Calculated properties

Task: estimate the optB88-vdW//r²SCAN+rVV10 result for MoF6 adsorbed on amorphous SiO2 with a methylated surface, used as a model of SiOCH, having 2.8 Si-CH3 and 1.4 OH per square nanometer (simulation cell cross-section 1.45 nm²) (remark: not checked against measurements; one patch of a glass that a learned potential made; the slab may have a lower form).
Answer: ΔE_ads for the molecularly adsorbed state (negative = stable) -0.63 eV